Computed values

Calculations on hexagonal AlCdS₇Y₃ (space group #173) (-0.75% biaxial strain in the (0001) plane) with GGA-PBEsol yield a mean electron effective mass of 0.55 m_e.
Calculations on orthorhombic Fe₆Ga₆Hf (space group #71) with GGA-PBE yield a density of states within about 0.4 eV of the Fermi level of 0.576 states/eV per atom, a spin polarisation near the Fermi level of -28.50 % and a largest spin moment on one atom of 1.781 μB.